First-principles data

Al(C2H5)(CH3) adsorbed on Al-terminated D023-ZrAl3(110) was studied in rev-vdW-DF2 (remark: some starts fell apart, so it may be short-lived), where its shortest adsorbate-to-substrate Al–Zr bond distance equals 2.98 Å, its minimum Al(ads)-Al(surf) bond distance equals 3.02 Å, its longest aluminum-carbon bond length in the adsorbate equals 2.01 Å and its internal C-C bond length of the adsorbate equals 1.54 Å.